A neutral platinum-on-lanthanum antisite defect in lanthanum nickel platinum oxide La2NiPtO6 [C2/m] (30-atom cell, from the pure elements) was studied in DFT (r2SCAN) (remark: not the ground state; doubtful), where its defect formation energy equals 10.0 eV.